YIr2 (space group P63/mmc) / r²SCAN / magnetization M 0.00 μ_B/atom
AlCuCa(100) slab (space group #74) / r²SCAN / E_surf 0.95 J/m²
NiHfB(101) slab (space group #62), ISPIN = 1 / r²SCAN / E_surf 2.42 J/m²
Ca9ZnAs6O26 (space group #1) / r2SCAN+rVV10 / modulus of rigidity 36 GPa / elastic modulus 92 GPa
chalcopyrite ZnGeP2 (space group #122) / HSE06 with spin-orbit coupling / calculated band-gap energy 1.87 eV [experimental value: band gap = 2.2 eV (chalcopyrite, 298 K)]
TiHgTe2 (space group #194) / r²SCAN / heat of formation -0.60 eV atom⁻¹
Pt2Ba6Se (space group #12) / r2SCAN+rVV10 / volume per atom 46.4 Å^3/atom
AlNi2B2 (space group #65) / r²SCAN / magnetization M 0.00 μ_B/atom
RuC4O2N2 (space group #166) / r²SCAN / heat of formation -0.26 eV atom⁻¹
Rb2SiSb2 (space group #72) / HSE / calculated minimum vertical gap between the valence and conduction bands 1.38 eV / calculated band gap including spin-orbit coupling 1.17 eV
SnS2O8 (space group #14) / r²SCAN / modulus of rigidity 33 GPa / elastic modulus 83 GPa
Rb4Sc3O6 (space group P-62m) / r2SCAN+rVV10 / heat of formation -2.72 eV atom⁻¹
MoNi3O6 (space group #146) / r2SCAN+U / modulus of rigidity 73 GPa / elastic modulus 191 GPa
AlNb3Zr2GeSi2 (space group #76) / r²SCAN / heat of formation -0.79 eV atom⁻¹
Li5AlSiSe2 (space group P-3m1) / HSE / calculated band-gap energy 0.44 eV
Al2BeCo3 (space group #164) / r²SCAN / r.m.s. velocity on the Fermi surface 6.23 10⁵ m/s / a-axis plasma energy ħω_p 5.10 eV / b-axis plasma frequency 5.10 eV / unscreened plasma frequency along c 4.94 eV